DFT results

CuGa<sub>2</sub> (Fm-3m, no. 225) by DFT-r2SCAN → second-largest principal plasma energy ħω_p as a fraction of the largest 1, solar absorptance α<sub>s</sub> (flat surface) 22 %, daylight transmittance at a film thickness of 10 nm 12 %, −ε<sub>1</sub>/ε<sub>2</sub> at 633 nm 0.00, reflectivity at 633 nm 51 %, reflectivity difference ΔR between polarisations at λ = 633 nm 0 points
CoGaGe (F-43m, no. 216) by DFT-r2SCAN → second-largest principal plasma energy ħω_p as a fraction of the largest 1, solar absorptance α<sub>s</sub> (flat surface) 38 %, daylight transmittance at a film thickness of 10 nm 30 %, −ε<sub>1</sub>/ε<sub>2</sub> at 555 nm 0.00, reflectivity at 555 nm 47 %, reflectivity difference ΔR between polarisations at λ = 555 nm 0 points